First-principles data

| crystal | space group | theory | formation energy per atom [eV atom⁻¹] |
|---|---|---|---|
| Ti5CoZn4 | P4/mmm | r²SCAN | -0.3 |
| EuLuCuS3 | Cmcm | r²SCAN | -1.9 |
| Cu₂O₅Se | C2/m, No. 12 | r2SCAN+U | -0.8 |
| Cs2Li2SnI6 | C2/m | r2SCAN+rVV10 | -1.2 |
| TlCeIn2Cl6 | R3 | r2SCAN+U | -1.7 |
| NaHI2 | Pnma | r2SCAN+rVV10 | -0.7 |
| AlPd₈Ge₂ | Immm, No. 71 | r²SCAN | -0.5 |
| Al₂Ca₅P₆ | Pbam, No. 55 | r²SCAN | -1.2 |
| Cd₂RaSb₂ | P3̄m1, No. 164 | r2SCAN+rVV10 | -0.6 |
| NbFeBa₂O₆ | P6₃/mmc, No. 194 | r2SCAN+U | -2.9 |
| CrZn5 | Cmmm | r²SCAN | 0.0 |
| TiCrCuS₄ | Ima2, No. 46 | r²SCAN | -1.2 |